| Compound | Space group | Case | Method | Volume per atom [Å³/atom] |
|---|---|---|---|---|
| BeZn₂S₃ | #44 | pressurized to 9 GPa | DFT (r2SCAN) | 16.2 |
| Ti2Bi5Se12 | C2/m | - | hybrid DFT (HSE06) | 27.4 |